Relaxed structures from a DFT study of these cases:
- Rh in place of one N atom in the top plane of the TiN(100) surface
- Rh in place of one N atom 2.1 Å below the TiN(100) surface
- Rh in place of one N atom 4.3 Å below the TiN(100) surface

They can include metastable forms, forms that only their symmetry keeps from distorting, and reference structures, such as a clean host or a free molecule. Many lattices were held, and may come from another functional. Learned potentials proposed many of the starting structures, and made any amorphous part.

A slab (47 N, 1 Rh and 48 Ti atoms), relaxed in rev-vdW-DF2 with the first 32 atoms held:
96
Lattice="8.4645 0 0 0 8.4645 0 0 0 24.1" pbc="T T F"
N 0 0 5.5
Ti 2.116 0 5.5
N 4.232 0 5.5
Ti 6.348 0 5.5
Ti 0 2.116 5.5
N 2.116 2.116 5.5
Ti 4.232 2.116 5.5
N 6.348 2.116 5.5
N 0 4.232 5.5
Ti 2.116 4.232 5.5
N 4.232 4.232 5.5
Ti 6.348 4.232 5.5
Ti 0 6.348 5.5
N 2.116 6.348 5.5
Ti 4.232 6.348 5.5
N 6.348 6.348 5.5
Ti 0 0 7.616
N 2.116 0 7.616
Ti 4.232 0 7.616
N 6.348 0 7.616
N 0 2.116 7.616
Ti 2.116 2.116 7.616
N 4.232 2.116 7.616
Ti 6.348 2.116 7.616
Ti 0 4.232 7.616
N 2.116 4.232 7.616
Ti 4.232 4.232 7.616
N 6.348 4.232 7.616
N 0 6.348 7.616
Ti 2.116 6.348 7.616
N 4.232 6.348 7.616
Ti 6.348 6.348 7.616
N 0 0 9.734
N 4.232 0 9.735
Ti 0 2.116 9.719
N 2.116 2.116 9.735
Ti 4.232 2.116 9.716
N 6.348 2.116 9.735
N 0 4.232 9.734
Ti 2.113 4.235 9.724
N 4.232 4.232 9.735
Ti 6.351 4.235 9.724
Ti 0 6.349 9.739
N 2.116 6.348 9.734
Ti 4.232 6.348 9.719
N 6.348 6.348 9.734
Ti 2.113 8.462 9.724
Ti 6.351 8.462 9.724
N 2.116 0 11.815
N 6.348 0 11.815
N 0 2.116 11.811
N 4.232 2.116 11.8
N 2.116 4.232 11.815
N 6.348 4.232 11.815
N 0 6.349 11.833
N 4.232 6.349 11.811
Ti 0 0.005 11.866
Ti 4.232 0.013 11.86
Ti 2.129 2.116 11.86
Ti 6.336 2.116 11.86
Ti 0 4.228 11.866
Ti 4.232 4.22 11.86
Ti 2.121 6.349 11.866
Ti 6.344 6.349 11.866
Ti 0 2.116 13.9
Ti 4.232 2.116 13.886
Ti 2.085 4.264 13.918
Ti 6.38 4.264 13.918
Ti 0 6.349 13.871
Ti 4.232 6.349 13.9
Ti 2.085 8.433 13.919
Ti 6.38 8.433 13.918
N 0 0.001 13.988
N 4.233 0.007 13.955
N 2.123 2.116 13.955
N 6.342 2.116 13.955
N 0 4.232 13.988
N 4.233 4.226 13.955
N 2.117 6.349 13.988
N 6.348 6.349 13.988
Ti 4.232 0.043 15.922
Ti 2.159 2.116 15.922
Ti 6.306 2.116 15.922
Ti 4.233 4.19 15.922
Ti 0 0.107 15.986
Ti 0 4.126 15.986
Ti 2.223 6.348 15.986
Ti 6.242 6.349 15.986
N 2.128 0.012 16.088
N 6.337 0.012 16.088
N 0 2.116 16.122
N 4.233 2.116 16.102
N 2.128 4.221 16.088
N 6.337 4.221 16.088
N 4.233 6.349 16.122
Rh 0.001 6.35 17.217

A slab (47 N, 1 Rh and 48 Ti atoms), relaxed in rev-vdW-DF2 with the first 32 atoms held:
96
Lattice="8.4645 0 0 0 8.4645 0 0 0 24.1" pbc="T T F"
N 0 0 5.5
Ti 2.116 0 5.5
N 4.232 0 5.5
Ti 6.348 0 5.5
Ti 0 2.116 5.5
N 2.116 2.116 5.5
Ti 4.232 2.116 5.5
N 6.348 2.116 5.5
N 0 4.232 5.5
Ti 2.116 4.232 5.5
N 4.232 4.232 5.5
Ti 6.348 4.232 5.5
Ti 0 6.348 5.5
N 2.116 6.348 5.5
Ti 4.232 6.348 5.5
N 6.348 6.348 5.5
Ti 0 0 7.616
N 2.116 0 7.616
Ti 4.232 0 7.616
N 6.348 0 7.616
N 0 2.116 7.616
Ti 2.116 2.116 7.616
N 4.232 2.116 7.616
Ti 6.348 2.116 7.616
Ti 0 4.232 7.616
N 2.116 4.232 7.616
Ti 4.232 4.232 7.616
N 6.348 4.232 7.616
N 0 6.348 7.616
Ti 2.116 6.348 7.616
N 4.232 6.348 7.616
Ti 6.348 6.348 7.616
Ti 2.116 0 9.746
N 4.233 0.001 9.741
Ti 6.349 0.011 9.723
N 8.464 0.001 9.74
N 2.116 2.116 9.731
Ti 4.243 2.116 9.723
N 6.348 2.116 9.74
Ti 8.454 2.116 9.723
Ti 2.116 4.232 9.747
N 4.233 4.231 9.741
Ti 6.349 4.221 9.723
N 8.464 4.231 9.74
Ti 0 6.348 9.747
N 2.116 6.348 9.72
Ti 4.232 6.348 9.746
N 6.348 6.348 9.731
N 2.116 0.003 11.828
N 6.349 0.005 11.822
Ti 2.117 2.116 11.83
N 4.238 2.116 11.822
N 8.459 2.116 11.822
N 2.116 4.229 11.828
N 6.349 4.227 11.822
Ti 2.117 6.348 11.777
N 4.236 6.348 11.828
Ti 6.35 6.348 11.83
N 8.463 6.348 11.828
Ti 6.348 2.116 11.873
Ti 0.008 4.24 11.876
Ti 4.225 4.24 11.876
Ti 0.008 8.457 11.876
Ti 4.225 8.457 11.876
Ti 6.349 0.011 13.949
Ti 2.115 0.12 13.864
Ti 4.243 2.116 13.949
Ti 8.453 2.116 13.948
Ti 2.115 4.112 13.864
Ti 6.349 4.221 13.949
Ti 4.355 6.348 13.864
Ti 8.346 6.348 13.864
N 4.241 0.008 13.994
N 8.457 0.008 13.994
N 2.116 2.116 14.008
N 6.348 2.116 13.993
N 4.241 4.224 13.994
N 8.457 4.224 13.994
N 6.35 6.348 14.008
Rh 2.121 6.349 14.738
Ti 2.118 2.117 16.037
Ti 6.346 2.116 15.977
Ti 0.049 4.279 15.995
Ti 4.182 4.286 15.994
Ti 6.352 6.348 16.037
Ti 0.05 8.417 15.995
Ti 4.181 8.411 15.994
N 6.347 0.013 16.115
N 4.245 2.116 16.115
N 8.45 2.116 16.115
N 6.347 4.218 16.115
N 2.115 0.049 16.378
N 2.115 4.183 16.38
N 4.283 6.348 16.375
N 8.416 6.348 16.384
Ti 2.102 6.345 16.908

A slab (47 N, 1 Rh and 48 Ti atoms), relaxed in rev-vdW-DF2 with the first 32 atoms held:
96
Lattice="8.4645 0 0 0 8.4645 0 0 0 24.1" pbc="T T F"
N 0 0 5.5
Ti 2.116 0 5.5
N 4.232 0 5.5
Ti 6.348 0 5.5
Ti 0 2.116 5.5
N 2.116 2.116 5.5
Ti 4.232 2.116 5.5
N 6.348 2.116 5.5
N 0 4.232 5.5
Ti 2.116 4.232 5.5
N 4.232 4.232 5.5
Ti 6.348 4.232 5.5
Ti 0 6.348 5.5
N 2.116 6.348 5.5
Ti 4.232 6.348 5.5
N 6.348 6.348 5.5
Ti 0 0 7.616
N 2.116 0 7.616
Ti 4.232 0 7.616
N 6.348 0 7.616
N 0 2.116 7.616
Ti 2.116 2.116 7.616
N 4.232 2.116 7.616
Ti 6.348 2.116 7.616
Ti 0 4.232 7.616
N 2.116 4.232 7.616
Ti 4.232 4.232 7.616
N 6.348 4.232 7.616
N 0 6.348 7.616
Ti 2.116 6.348 7.616
N 4.232 6.348 7.616
Ti 6.348 6.348 7.616
Ti 4.232 2.116 9.582
Ti 0 2.116 9.693
N 2.1 2.116 9.741
N 6.365 2.116 9.741
N 4.232 4.248 9.741
Ti 0 6.348 9.72
Ti 4.232 6.348 9.693
N 4.232 8.448 9.741
Ti 2.128 0.012 9.758
Ti 6.337 0.012 9.758
N 0 4.236 9.76
Ti 2.128 4.221 9.758
Ti 6.337 4.221 9.758
N 2.113 6.348 9.76
N 6.352 6.348 9.76
N 0 8.461 9.76
N 0 2.116 11.865
Ti 1.932 2.116 11.903
Rh 4.232 2.116 11.925
Ti 6.533 2.116 11.903
N 2.101 4.248 11.87
N 6.364 4.248 11.87
Ti 0 4.279 11.911
Ti 4.232 4.417 11.903
N 0 6.348 11.85
Ti 2.069 6.348 11.911
N 4.232 6.348 11.865
Ti 6.395 6.348 11.911
Ti 4.232 8.28 11.903
Ti 0 8.418 11.911
N 2.101 8.449 11.87
N 6.364 8.449 11.87
Ti 2.159 0.043 13.979
Ti 6.306 0.043 13.979
N 0 4.24 14.038
Ti 2.159 4.19 13.979
Ti 6.306 4.19 13.979
Ti 0 6.348 13.99
N 2.109 6.348 14.038
N 6.356 6.348 14.038
N 0 8.457 14.038
Ti 0 2.116 14.055
N 2.102 2.116 14.073
N 6.363 2.116 14.073
N 4.232 4.246 14.073
Ti 4.232 6.348 14.055
N 4.232 8.45 14.073
Ti 4.232 2.116 14.29
Ti 0 4.267 16.015
Ti 2.082 6.348 16.015
Ti 6.383 6.348 16.015
Ti 0 8.43 16.015
Ti 2.077 2.116 16.085
Ti 6.387 2.116 16.085
Ti 4.232 4.271 16.085
Ti 4.232 8.426 16.085
N 0 2.116 16.208
N 2.109 4.239 16.202
N 6.355 4.239 16.203
N 0 6.348 16.185
N 4.232 6.348 16.208
N 2.109 8.458 16.202
N 6.355 8.458 16.202
N 4.232 2.116 16.321
